According to r2SCAN, Be5Rh3 in Cmmm, orthorhombic has an unscreened Drude ħω_p of 4.65 eV, a minimum principal-axis bare plasma energy ħω_p,min of 3.79 eV, a lowest plasmon frequency of 23.20 eV, a plasmonic quality factor −ε_1/ε_2 at 633 nm of 0.03, a solar absorptance of an opaque sample of 42 % and a T_vis of a 10 nm film of 23 %.
At the r²SCAN+rVV10 level, C10H11CoNO8 in P21 shows a mean Bader charge on nitrogen atoms of -1.20 e, a mean Bader charge on hydrogen atoms of 0.37 e, a mean Bader charge on cobalt atoms of 1.43 e, a mean Bader charge on carbon atoms of 0.57 e and a mean Bader charge on oxygen atoms of -1.26 e.
At the HSE06 level, Ru2PaBa3O9 in P-3m1, trigonal shows a computed E_gap of 0.82 eV.
At the r²SCAN+U level, V2O3F in Imma, orthorhombic shows a B/G ratio of 1.97, a longitudinal sound velocity v_L of 7.57 km/s, a transverse acoustic velocity of 4.16 km/s, an average sound velocity of 4.64 km/s, a θ_D of 631 K and a minimum lattice contribution to the thermal conductivity of 1.8 W/mK.